First-principles data

- ordered CdS₀.₅Se₀.₅ in R3m, neutral vacant Se site (Va(Se)), 28-atom supercell, referenced to the pure elements: MACE-MPA-0 (machine-learned potential) formation energy 2.43 eV
- ordered Sn₀.₂₅Ge₀.₅Si₀.₂₅O₂ in P2, neutral Si antisite on the Ge site (Si(Ge)) (site 1 of 2), 24-atom supercell, referenced to the pure elements: DFT-LDA formation energy -2.90 eV
- Zn4SnSiO8 in I-4, neutral O interstitial, 28-atom cell, from the pure elements: DFT-LDA (remark: doubtful: it includes the strain energy of another functional's geometry) formation energy 1.18 eV
- SnSi3C4 in P3m1, neutral Sn vacancy, 32-atom cell, from the pure elements: SevenNet-l3i5+D3(BJ) (machine-learned potential) formation energy 3.81 eV
- eta2-AlCu in C2/m, neutral Al antisite on the Cu site (Al(Cu)) (site 1 of 3), 30-atom host supercell, Al-rich regime: DFT (PBEsol) (remark: doubtful: it includes the strain energy of another functional's geometry) formation energy 0.56 eV
- GaP in C2/m, neutral Ga interstitial, under -1% of biaxial strain in the (11-20) plane, 36-atom cell, Ga-rich: DFT-LDA (remark: doubtful: it includes the strain energy of another functional's geometry) formation energy 2.61 eV
- copper chromium oxide CuCrO₂ in C2/m, neutral vacant Cu site (Va(Cu)), 32-atom supercell, referenced to the pure elements: DFT (PBEsol) formation energy 0.62 eV
- ordered SnSe₀.₅S₁.₅, neutral S antisite on the Se site (S(Se)) in a sheet, 36-atom supercell, referenced to the pure elements: PET-OMat-S (machine-learned potential) formation energy -0.10 eV
- InAl3O6 in R3, neutral O vacancy (4-fold site), 40-atom cell, from the pure elements: PBE+D3(BJ) (remark: doubtful: it includes the strain energy of another functional's geometry) formation energy 4.69 eV
- double perovskite Cs₂NaYF₆, neutral vacant Cs site (Va(Cs)), 30-atom supercell, referenced to the pure elements: DFT (PBE) formation energy 6.41 eV
- ordered TaW₀.₅Mo₀.₅S₄ in Pmm2, neutral vacant S site (Va(S)) (next to 1 Mo and 2 Ta), 24-atom supercell, referenced to the pure elements: r²SCAN+D3(BJ) formation energy 3.27 eV
- AlAg intermetallic in P4/mmm, neutral vacant Al site (Va(Al)) (next to 4 Ag and 8 Al), 24-atom host supercell, Ag-rich regime: r2SCAN meta-GGA (remark: doubtful) formation energy 0.65 eV
- SrBr2 in Pnma, neutral Br-on-Sr antisite, 24-atom cell, Br-rich: MACE-MPA-0+D3(BJ) (machine-learned potential) formation energy -0.74 eV
- Ti₃Sn intermetallic in Pm3̄m, neutral vacant Ti site (Va(Ti)), 32-atom host supercell, Sn-rich regime: DFT (PBEsol) formation energy 1.19 eV
- Si₅C in I4̄m2, neutral vacant C site (Va(C)), 30-atom host supercell, Si-rich regime: DFT (PBEsol) formation energy 1.84 eV
- lanthanum scandium aluminum oxide LaScAl₂O₆ in Imm2, neutral Sc antisite on the La site (Sc(La)), 40-atom supercell, referenced to the pure elements: DFT-LDA (remark: doubtful: it includes the strain energy of another functional's geometry) formation energy 0.95 eV
- YAl2Ge2 in P-3m1, neutral Al vacancy, 30-atom cell, from the pure elements: SevenNet-0 (machine-learned potential) formation energy 0.53 eV
- NbWSTe₃ in P3m1, neutral native Te interstitial (Teᵢ), 24-atom supercell, referenced to the pure elements: rev-vdW-DF2 (remark: doubtful: the cells may differ in a second way, such as a distortion that only some of them made, so their differences needn't come from the stated change) formation energy 2.78 eV
- zirconium niobium oxide ZrNbO₄ in P4̄m2, neutral Zr antisite on the Nb site (Zr(Nb)), 24-atom supercell, referenced to the pure elements: DFT (PBE) (remark: doubtful: it includes the strain energy of another functional's geometry) formation energy -3.29 eV
- TaMoSe₂Te₂ in P3m1, neutral interstitial H atom (Hᵢ), 24-atom supercell, referenced to the pure elements: PET-OMat-S (machine-learned potential) (remark: doubtful: it includes the strain energy of another functional's geometry) formation energy -0.62 eV
- cristobalite-type BAsO₄ in I4̄, neutral vacant As site (Va(As)), 30-atom supercell, referenced to the pure elements: DFT (PBE) (remark: doubtful: it includes the strain energy of another functional's geometry) formation energy 7.30 eV
- ordered W₀.₅Mo₀.₅GeSi in Amm2, neutral W antisite on the Mo site (W(Mo)), 36-atom supercell, referenced to the pure elements: r²SCAN+SOC (remark: doubtful: it includes the strain energy of another functional's geometry) formation energy 0.65 eV
- Mo2Se3Te in P3m1, neutral Se vacancy (site 3 of 3), 24-atom cell, from the pure elements: vdW-DF-cx (remark: doubtful: it includes the strain energy of another functional's geometry) formation energy 3.35 eV
- MoSSe in P3m1, neutral vacant Se site (Va(Se)) (site 3 of 4), 36-atom supercell, referenced to the pure elements: DFT-LDA (remark: doubtful: it includes the strain energy of another functional's geometry) formation energy 2.84 eV